Computed values

Calculations on SrCa3Ag3Pd [Pmm2, #25] with MACE-MPA-0 (machine-learned potential) yield an aggregate shear-wave velocity V_S of 1.792 km/s and a Debye characteristic temperature from elastic data of 200.9 K.